First-principles data

| Compound | Symmetry | System | Functional | Remark | Result |
|---|---|---|---|---|---|
| monoclinic ZrO2 | P21/c | Ta on Zr's site, charge 0, spin 1/2, about C1 symmetry, nucleus: O with 3 Zr at 2.17 to 2.25 Å and 1 Ta at 2.23 Å, 2.23 Å from the atom with the most spin | DD-PBE0 on HSE06 geometries | - | a_iso(¹⁷O) 2.35 MHz; ¹⁷O anisotropic HFCC A_aniso (A∥ = A_iso + 2A_aniso) -1.68 MHz; ¹⁷O quadrupolar coupling constant CQ -1.42 MHz; spin-up minus spin-down electron count in the atom's Voronoi cell 0.026 electrons |
| monoclinic HfO2 | P21/c | Os on Hf's site, charge +1, spin 3/2, about C1 symmetry, nucleus: O with 3 Hf at 2.06 to 2.13 Å, 2.77 Å from the atom with the most spin | PBEsol on HSE06 geometries | - | a_iso(¹⁷O) -4.13 MHz; ¹⁷O anisotropic HFCC A_aniso (A∥ = A_iso + 2A_aniso) -2.17 MHz; ¹⁷O quadrupolar coupling constant CQ 1.44 MHz; spin-up minus spin-down electron count in the atom's Voronoi cell 0.043 electrons |
| beta-gallium(III) oxide | - | Al–Be defect pair (Al_Ga–Be_Ga), charge +1, spin 1, on the Ga site with 4 O at a mean 1.84 Å and the Ga site with 6 O at a mean 2.00 Å, about C1 symmetry, nucleus: O with 1 Be at 1.80 Å and 2 Ga at 2.16 to 2.18 Å, with the most spin | DD-PBE0 on HSE06 geometries | - | a_iso(¹⁷O) -28.7 MHz; ¹⁷O anisotropic HFCC A_aniso (A∥ = A_iso + 2A_aniso) -66.4 MHz; ¹⁷O quadrupolar coupling constant CQ -14.2 MHz; spin-up minus spin-down electron count in the atom's Voronoi cell 0.935 electrons |
| HZO | Pc, no. 7 | Al–Y defect pair (Al_Zr–Y_Zr), polar orthorhombic phase, Hf and Zr in alternate (001) planes, charge -1, spin 1/2, about C1 symmetry, nucleus: O with 1 Hf at 2.05 Å, 1 Zr at 2.12 Å and 1 Y at 2.14 Å, 2.93 Å from the atom with the most spin | PBEsol on HSE06 geometries | this charge is never the stable one | a_iso(¹⁷O) -2.93 MHz; ¹⁷O anisotropic HFCC A_aniso (A∥ = A_iso + 2A_aniso) -5.83 MHz; ¹⁷O quadrupolar coupling constant CQ 1.49 MHz; spin-up minus spin-down electron count in the atom's Voronoi cell 0.036 electrons |
| α-aluminum oxide | R-3c, no. 167 | N–Zn defect pair (N_O–Zn_Al), charge +1, spin 1/2, about C1 symmetry, nucleus: O with 3 Al at 1.83 to 1.94 Å and 1 Zn at 2.01 Å, 2.99 Å from the atom with the most spin | HSE | this charge is never the stable one | a_iso(¹⁷O) -8.57 MHz; ¹⁷O anisotropic HFCC A_aniso (A∥ = A_iso + 2A_aniso) -4.69 MHz; ¹⁷O quadrupolar coupling constant CQ 1.97 MHz; η 0.62; spin-up minus spin-down electron count in the atom's Voronoi cell 0.025 electrons; s contribution to the site's PAW-sphere spin magnetisation 0.001 electrons |
| low quartz (silica) | - | Hf–Cu defect pair (Hf_Si–Cu_i), charge 0, spin 1/2, about C1 symmetry, nucleus: O with 1 Si at 1.59 Å and 1 Hf at 1.98 Å, 2.64 Å from the atom with the most spin | r2SCAN on HSE06 geometries | this charge is never the stable one; in a test radical the isotropic part was over 25% off the all-electron value | a_iso(¹⁷O) -44.7 MHz; ¹⁷O anisotropic HFCC A_aniso (A∥ = A_iso + 2A_aniso) -14.2 MHz |
| hafnium silicate | I4_1/amd, no. 141 | Hf-site Mn, charge -2, spin 5/2, about D2d symmetry, nucleus: O with 1 Si at 1.60 Å, 1 Hf at 2.15 Å and 1 Mn at 2.17 Å, 2.17 Å from the atom with the most spin, mean of 4 alike | r2SCAN on HSE06 geometries | in a test radical the isotropic part was over 25% off the all-electron value | a_iso(¹⁷O) -9.80 MHz; ¹⁷O anisotropic HFCC A_aniso (A∥ = A_iso + 2A_aniso) -1.15 MHz |
| MgO | Fm-3m | F on O's site next to a vacancy of Mg, charge 0, spin 1/2, about C4v symmetry, nucleus: O with 6 Mg at 2.08 to 2.14 Å, 2.94 Å from the atom with the most spin, mean of 4 alike | DD-PBE0 on HSE06 geometries | HSE06, which gave the structure, may spread the hole too far | a_iso(¹⁷O) -2.54 MHz; ¹⁷O anisotropic HFCC A_aniso (A∥ = A_iso + 2A_aniso) -4.16 MHz; ¹⁷O quadrupolar coupling constant CQ -0.66 MHz; spin-up minus spin-down electron count in the atom's Voronoi cell 0.022 electrons |